compound & space group & system & method & result \\
\hline
CsBaHg$_4$ & P6/mmm & - & r2SCAN & formation energy -0.4 eV atom⁻¹ \\
Y$_2$SbO$_2$ & I4/mmm & - & r2SCAN & average QTAIM atomic volume of Y 14.2 Å³; average QTAIM atomic volume of Sb 43.3 Å³; average QTAIM atomic volume of O 13.2 Å³ \\
La$_3$Rh$_2$Ga$_9$ & Immm & - & r2SCAN & perceptual lightness L* 80; CIELAB a* (+ red, − green) -3; b* (CIELAB color) 2; chroma in the CIE L*a*b* colour space 4 \\
Ba$_2$AlRuO$_6$ & Fm$\bar{3}$m & - & r2SCAN & mean Ru spin magnetic moment including the spin polarization it induces 2.88 μB \\
FeCr(PO$_4$)$_2$ & P2$_1$/m & - & r²SCAN+U shifted to the HSE06 gap & photon energy at which the direct absorption coefficient reaches 1 μm⁻¹ 3.44 eV; calculated energy difference ΔE (absorption onset minus band gap) 0.02 eV; photon energy at which the direct absorption coefficient reaches 10 μm⁻¹ 3.64 eV; α at 589 nm (direct transitions only) 0.00 per μm; maximum theoretical PV efficiency for a 0.5-micrometer-thick absorber (direct absorption only) 1.5 % \\
NbAlB$_4$ & P6/mmm & - & r2SCAN & ratio of absorption cross-section to particle volume for a small sphere suspended in water at wavelengths of 400 to 700 nm 11 μm²/μm³; ratio of absorption cross-section to particle volume for a small sphere suspended in water at wavelengths of 700 to 1350 nm 4.6 μm²/μm³ \\
C$_6$H$_{12}$O$_4$S & P2$_1$ & - & r²SCAN+rVV10 shifted to the HSE06 gap & photon energy at which the direct absorption coefficient reaches 1 μm⁻¹ 6.00 eV; calculated energy difference ΔE (absorption onset minus band gap) 0.69 eV; photon energy at which the direct absorption coefficient reaches 10 μm⁻¹ 7.21 eV; α at 589 nm (direct transitions only) 0.00 per μm; maximum theoretical PV efficiency for a 0.5-micrometer-thick absorber (direct absorption only) 0.0 % \\
Tl2SiSeS2 & P-1 & - & r²SCAN+rVV10 & Si–S nearest-neighbor distance 2.08 Å; Si–Se nearest-neighbor distance 2.23 Å; Tl–S nearest-neighbor distance 2.99 Å \\
Ca$_5$PbCl$_{12}$ & C2/m & - & r²SCAN+rVV10 & atomic volume 28 Å³/atom \\
HfCuSn$_2$ & P4/nmm & 119Sn Mössbauer spectrum & r2SCAN & mean IS (vs. CaSnO$_3$ or SnO$_2$) 1.84 mm/s \\
Yb$_4$Ni$_{13}$C$_4$ & Cmmm & - & r2SCAN & C–C nearest-neighbor distance 1.35 Å; Ni–C nearest-neighbor distance 1.86 Å; Ni–Ni nearest-neighbor distance 2.39 Å; Yb–Ni nearest-neighbor distance 2.66 Å \\
Au$_8$Sn$_2$Si & C2/m & - & r2SCAN & optical dielectric constant (real part, 633 nm) -19; imaginary dielectric function ε$_2$(633 nm) 18 \\
MgZr$_3$Ti & C2/m & - & r2SCAN & average QTAIM atomic volume of Mg 8.9 Å³; average QTAIM atomic volume of Zr 27.9 Å³; average QTAIM atomic volume of Ti 16.9 Å³ \\
monoclinic Mg$_4$Zn$_7$ & - & - & r2SCAN & optical dielectric constant (real part, 633 nm) -30; imaginary dielectric function ε$_2$(633 nm) 36 \\
Y4Pt2Ag & R-3m & - & r2SCAN & Y–Pt nearest-neighbor distance 2.93 Å; Y–Ag nearest-neighbor distance 3.05 Å \\
V$_4$Cr$_2$Ga & R$\bar{3}$m & - & r2SCAN & number of 4p electrons per gallium atom in filled states 2.8; Ga 4p-band center vs. E$_F$ (occupied states) -2.86 eV \\